Task: estimate the r²SCAN ΔSCF result for a Ga atom (neighbours O at 1.82, 1.86 and 1.91 Å; H at 1.61 Å; nearest metal Ga at 3.06 Å; 1.61 Å from the defect) at an O vacancy with one H 3.6 Å away (charge -1; as H on metal; the missing O was bonded to 2 Ga and 1 Zn; the metals nearest to the vacant site are Ga at 1.5 Å, Ga at 1.6 Å, Zn at 2.1 Å, Ga at 3.2 Å and Ga at 3.2 Å) in Ga-Zn-O in the amorphous phase (Ga:Zn at. ratio 2:1) (remark: not checked against measurements; a learned potential made the glass; metals trap two of the electrons; includes a lasting rearrangement of the glass; without the cell's charged background, about 0.2 eV higher per unit of positive charge).
Answer: core-level Ga 2p binding-energy shift (relative to its element's mean in the defect-free film) 0.18 eV

Q: What does HSE06 ΔSCF on r²SCAN geometries give for a Ga atom (neighbours O at 1.83, 1.85, 1.86 and 1.98 Å; nearest metal Zn at 3.01 Å; 3.7 Å from the defect) at interstitial H (charge +1; as a hydroxyl; nearest metals Ga at 2.4 Å, Zn at 2.4 Å, Ga at 3.0 Å, Zn at 3.1 Å and Zn at 3.5 Å) in Ga-Zn-O in the amorphous phase (Ga:Zn at. ratio 1:1) (remark: not checked against measurements; a learned potential made the glass; without the cell's charged background, about 0.2 eV higher per unit of positive charge)?
A: The core-level Ga 2p binding-energy shift (relative to its element's mean in the defect-free film) is 0.29 eV.

Task: estimate the HSE06 ΔSCF on r²SCAN geometries result for a Ga atom (with a share of the trapped electrons; neighbours O at 1.90, 1.93 and 1.97 Å; nearest metal Ga at 2.50 Å; 1.87 Å from the defect) at an O vacancy holding one H (charge -1; as H on metal; the missing O was bonded to 3 Ga; nearest metals Ga at 1.7 Å, Ga at 1.9 Å, Ga at 2.1 Å, Ga at 3.1 Å and Ga at 3.3 Å) in am-Ga2O3 (remark: not checked against measurements; a learned potential made the glass; metals trap two of the electrons; includes a lasting rearrangement of the glass; without the cell's charged background, about 0.2 eV higher per unit of positive charge).
Answer: core-level Ga 2p binding-energy shift (relative to its element's mean in the defect-free film) -0.27 eV

Task: estimate the LAK ΔSCF on r²SCAN geometries result for a Ga atom (neighbours O at 1.89, 1.91, 1.99 and 2.06 Å; H at 1.58 Å; nearest metal In at 2.99 Å; 1.58 Å from the defect) at an O vacancy holding one H (charge -1; as H on metal; the missing O was bonded to 2 Ga; nearest metals Ga at 1.9 Å, Ga at 2.3 Å, Zn at 2.6 Å, Ga at 2.9 Å and Zn at 3.0 Å) in amorphous In-Ga-Zn oxide (In:Ga:Zn = 1:4:1) (remark: not checked against measurements; a learned potential made the glass; metals trap two of the electrons, and in HSE06 such forms are almost never as stable as charge +1; without the cell's charged background, about 0.2 eV higher per unit of positive charge).
Answer: core-level Ga 2p binding-energy shift (relative to its element's mean in the defect-free film) -0.14 eV